DFT results

We ran GLLB-SC on O9P2Sb2Tl2 (P2_1/c) and found that its calculated minimum direct gap minus fundamental gap from GLLB-SC is 0.14 eV.
When CaPd3Ti4O12 (calcium palladium titanium oxide) (I23) is calculated with r²SCAN, the ΔH_f is -2.46 eV atom⁻¹.
When magnesium germanium nitride (MgGeN2) (Pca2_1) is calculated with r²SCAN, the ΔH_f is -0.72 eV atom⁻¹.
When BeCs4Sn2Te8Zn (Cc) is calculated with r2SCAN+rVV10, the decomposition energy (negative if stable) is 2 meV/atom and the cohesive energy is 3.02 eV atom⁻¹.
We ran r²SCAN on Ni2MnS3 (nickel manganese sulfide) (P-3m1) and found that its ρ is 4.96 g/cm³, its decomposition energy (negative if stable) is 43 meV/atom and its cohesive energy is 4.22 eV atom⁻¹.
We ran r2SCAN+rVV10 on K(BF4)Xe2 (I-4) (no spin) and found that its ΔH_f is -2.40 eV atom⁻¹.
When LiLuZnP2 (lithium lutetium zinc phosphide) (P3m1) (temperature: 300) is calculated with Boltzmann equation in r2SCAN, the directionally averaged lattice contribution to the thermal conductivity at 300 K (DFT, r2SCAN) is 6.9 W/(m·K), the lowest principal lattice thermal conductivity at 300 K from the phonon Boltzmann equation with r2SCAN force constants is 6.43 W/(m·K), the ratio of κ_L in the most conductive direction to that in the least conductive at 300 K (Boltzmann transport, r²SCAN) is 1.11, the average phonon linewidth-to-frequency ratio at 300 K from the Boltzmann transport equation with r2SCAN is 1.71 % and the coherence fraction κ_C/(κ_P + κ_C) at 300 K from r2SCAN BTE calculations is 1.33 %.
When InGaHf2N2Cl2 (P-3) is calculated with r²SCAN, the ΔH_f is -1.55 eV atom⁻¹.
When Cs2TlCu3O3 (cesium thallium copper oxide) (I-4) is calculated with r2SCAN+U, the B_0 is 19 GPa.
We ran r2SCAN+U on Mn5O12Si (Cmmm) and found that its shear modulus is 138 GPa and its Young modulus is 351 GPa.
When Sc4In4N (scandium indium nitride) (P4/mmm) is calculated with r²SCAN, the ΔH_f is -0.86 eV atom⁻¹.
When the Sr-Tl-Pb compound Sr4TlPb3 (Im-3m) is calculated with r²SCAN, the total magnetic moment per atom is 0.00 Bohr magnetons per atom.
When CdCu2SSe3Si (Cm) is calculated with r²SCAN, the volume per atom is 21.5 A^3/atom.
We ran r²SCAN on CF6Hf2N2 (P4/mbm) and found that its shear modulus is 39 GPa and its Young modulus is 103 GPa.
When Cs6ZnTl6Ge6 (cesium zinc thallium germanide) (Pa-3) is calculated with r²SCAN, the ΔH_f is -0.15 eV atom⁻¹.
When TiOsIrAl (F-43m) is calculated with r²SCAN, the shear modulus is 157 GPa and the Young modulus is 393 GPa.